DFT results

Calculations on Zr on Si's site in 3C-SiC (space group F-43m) (neutral) with PBEsol (partly with r2SCAN force constants) + T-matrix and Boltzmann transport (remark: the same calculation in r2SCAN missed its lab check; may not be converged in the phonon mesh; rough, as it's largely extrapolated to long waves; from a small supercell, whose images affect the defect strongly) yield a 300 K lattice thermal conductivity at a defect density of 1E21 cm-3 of 68.1 W/m-K.